Computed values

chlorine-passivated (2×1) reconstruction of the germanium (001) surface, outside the reaction site, reaction GeH4(g) → GeH3* + H* (dissociative adsorption) at the two atoms of one dimer (bare Ge and bare Ge), 2.56 nm² slab cell
functional: RPBE//r2SCAN+rVV10
remark: not checked against measurements
adsorption energy before reaction (negative if bound): -0.13 eV
reaction energy (from the separated reactants to the product, at the best site found): -1.00 eV

Si0.5Ge0.5(100)-(2×1), with one H on each dimer atom, etch step (*Ge)(*GeH)(*Si)SiH + HCl(g) → (*GeH)(*Si)SiHCl + *GeH (HCl breaking the Si-Ge back bond), at the Si that starts bonded to H at 1.49, Si at 2.36, Ge at 2.40 and Ge at 2.45 Å, whose 2.40 Å bond breaks, 1.22 nm² cell
functional: RPBE//r2SCAN+rVV10
remark: not checked against measurements; one random arrangement of the alloy
adsorption energy before reaction (negative if bound): 0.15 eV
reaction energy (from the separated reactants to the product): 0.38 eV

H-terminated 4H-SiC(000-1), reaction SiHCl(g) + H* → SiH2Cl* (insertion in a surface bond) at a surface C atom, 0.98 nm² slab cell
functional: rev-vdW-DF2//r2SCAN+rVV10
remark: not checked against measurements
adsorption energy before reaction (negative if bound): -0.39 eV
reaction energy (from the separated reactants to the product): -2.34 eV

Si(111) covered by 1 ML F (one per top Si atom), etch step (*Si)3Si• + CF3I(g) → (*Si)3SiI + CF3(g) (the dangling bond taking I from CF3I), lateral cell area of 1.15 nm²
functional: rev-vdW-DF2//r2SCAN+rVV10
remark: not checked against measurements
adsorption energy before reaction (negative if bound): -0.38 eV
reaction energy (from the separated reactants to the separated products): -0.51 eV
reaction energy (from the separated reactants to the adsorbed products, before desorption): -0.63 eV
desorption energy of the gaseous product: 0.12 eV

a-SiO₂ with 4.1 OH/nm², reaction O-H* + Hf(NEtMe)4 → O-Hf(NEtMe)3* + HNEtMe (first ligand exchange), 1.45 nm² slab cell
functional: r2SCAN+rVV10
remark: not checked against measurements; one patch of a glass that a learned potential made
adsorption energy before reaction (negative if bound): -1.48 eV
reaction energy (from the separated reactants to the separated products): -2.06 eV
reaction energy (from the separated reactants to the adsorbed products, before desorption): -2.44 eV
desorption energy of the gaseous product: 0.38 eV

H-covered InP(001)-2×2, reaction Zn(CH3)2(g) + H* → ZnCH3* + CH4(g) (exchange with a surface group; the molecule's C atom bonds to the surface group's H atom, and the rest of the molecule stays on the surface) at a surface P atom, one H on each dimer, 1.39 nm² cell
functional: rev-vdW-DF2//r2SCAN+rVV10
remark: not checked against measurements
adsorption energy before reaction (negative if bound): -0.46 eV
reaction energy (from the separated reactants to the separated products): -1.09 eV
reaction energy (from the separated reactants to the adsorbed products, before desorption): -1.27 eV
desorption energy of the gaseous product: 0.18 eV

F-covered monoclinic HfO₂(-111), 18.3 F atoms/nm², ligand transfer F* + SiCl3(CH3) → Cl* + SiFCl2(CH3), which hands Cl to a top Hf atom (originally bonded to 5 F and 3 O), lateral cell area of 1.31 nm²
functional: ωB97M-V//r2SCAN+rVV10
remark: not checked against measurements; the starting site has a lower form; the surface is metastable, as it has a lower form
adsorption energy before reaction (negative if bound): -0.54 eV
reaction energy (from the separated reactants to the adsorbed products, before desorption): -0.38 eV
reaction energy (from the separated reactants to the separated products, in the surface's lowest form found): -0.12 eV

hydroxylated α-Al2O3(0001), with 5.1 terminal OH and 5.1 bridging OH per nm², reaction O-H* + SiMe3(NMe2) → O-SiMe3* + HNMe2 (first ligand exchange), 1.37 nm² slab cell
functional: ωB97M-V//r2SCAN+rVV10
remark: not checked against measurements
adsorption energy before reaction (negative if bound): -0.67 eV
reaction energy (from the separated reactants to the separated products): -0.99 eV
reaction energy (from the separated reactants to the adsorbed products, before desorption): -1.31 eV
desorption energy of the gaseous product: 0.32 eV

monoclinic ZrO₂(-111) ALD starting surface with 4.5 bridging hydroxyls (OH) per nm², reaction O-H* + MoO2Cl2 → O-MoO2Cl* + HCl (first ligand exchange), 1.33 nm² slab cell
functional: r2SCAN+rVV10
remark: not checked against measurements
adsorption energy before reaction (negative if bound): -2.58 eV
reaction energy (from the separated reactants to the separated products): -1.97 eV
reaction energy (from the separated reactants to the adsorbed products, before desorption): -2.36 eV
desorption energy of the gaseous product: 0.39 eV

clean AlN (10-10), reaction Mg(C5H5)2(g) → MgC5H5* + C5H5* (dissociative adsorption; MgC5H5 goes to the N atom and C5H5 to the Al atom) at two bonded surface atoms (bare Al and bare N), 1.23 nm² slab cell
functional: RPBE//r2SCAN+rVV10
remark: not checked against measurements; crowded by its periodic images
adsorption energy before reaction (negative if bound): -1.40 eV